Calculated properties

crystal, system, method, remark, result
melt-quenched amorphous InGaZnO₄ (quench rate 3 K/ps), "H atom (neighbours Ga at 1.63 Å (which has 3 O), Zn at 1.97 Å (3 O); nearest O at 2.72 and 2.87 Å) at an O vacancy holding one H (charge +1; as H on metal; the missing O was bonded to 1 Ga and 3 Zn; nearest metals Ga at 1.8 Å, Zn at 1.9 Å, Zn at 2.9 Å, Zn at 3.1 Å and Ga at 3.3 Å)", DFT-r2SCAN, "such values missed their lab check, which had only other elements; a learned potential made the glass; includes a lasting rearrangement of the glass", ²H QCC (C_Q) 0.064 MHz; asymmetry parameter η of the electric field gradient tensor 0.19
"near-interfacial V_O in an amorphous HfO₂/InGa₃Zn₂O₈ bilayer, both layers amorphous", "1.0 Å into the amorphous HfO2 from interface 1, total charge +1, reaction: H in the O vacancy → the vacancy + H on a nearby anion", r2SCAN + transition-state theory with a kT/h prefactor, one path at one site in one model; not checked against measurements, log10 of the ZPE-corrected forward rate constant in s⁻¹ at 125 °C -18.0; log10 of the ZPE-corrected forward rate constant in s⁻¹ at 400 °C -5.1
layered Ruddlesden-Popper perovskite Sr₂HfO₄, "stress-free, space group P42/ncm, the ideal Ruddlesden-Popper cell's axes a ≤ b, single domain at 0 K and fixed strain", DFT (LDA), not checked against measurements, b-axis large-signal dielectric constant κ for a ±1 MV/cm field swing 22.3; field-induced polarization along b at 1 MV/cm 1.88 μC/cm2; charged energy density for a b-axis field of 1 MV/cm 0.94 J/cm³
the gas-phase reaction NbI5 + H2O → NbI4(OH) + HI, -, ωB97M-V//PBE0-D3(BJ), not checked against measurements, "reaction enthalpy change, ΔH_rxn (298 K) -15.3 kJ/mol; reaction Gibbs free energy at 298 K and 1 bar -20 kJ/mol; reaction Gibbs free energy at 500 K and 1 bar -24 kJ/mol; reaction Gibbs free energy at 700 K and 1 bar -29 kJ/mol"
fluorine-functionalized amorphous SiO₂ at a coverage of 4.1 F/nm², "reaction Mo(CO)6 → Mo(CO)5* + CO, surface cell area 1.45 nm²", ωB97M-V//r2SCAN+rVV10, not checked against measurements; one patch of a glass that a learned potential made; the slab has a lower form, adsorbed-product state energy with respect to the isolated reactants 0.71 eV; E(separated products) − E(separated reactants) 0.83 eV; desorption energy of the gaseous by-product 0.13 eV
R-type WSi₂N₄ bilayer with AbBcBbA BcCaCcB stacking, "anion positions in capital letters, lowest atomic plane first", HSE06 on r2SCAN+rVV10 geometries, not checked against measurements, calculated E_gap 2.6 eV
"indium zinc oxide (amorphous, 1 In per 2 Zn)", "Zn atom (bonded to 4 O at 1.98 to 2.06 Å), no defects, quench #1", DFT-r2SCAN, such values missed their lab check; a learned potential made the glass, ⁶⁷Zn C_Q 18.4 MHz; asymmetry parameter η of the electric field gradient tensor 0.82
adsorbed AsH₃ on clean RuAl(110), "adsorbed as the whole molecule, 1.00 per square nanometre", r2SCAN+rVV10, "at best metastable, as a reacted form is lower in r2SCAN+rVV10", "total Bader charge summed over the adsorbate atoms, net of nuclear charge 0.12 e; work function shift upon adsorption -0.49 eV"